DFT results

formula  space group  functional  volume in a learned potential, at its own relaxed structure [Å³ per atom]  formation energy in a learned potential, at its own relaxed structures [eV per atom]  energy above rivals in a learned potential, at its own relaxed structures [meV per atom]
W5N6  P63/mcm  the learned potential PET-MAD, at its own relaxed structure and not DFT's  10.54  -0.316  187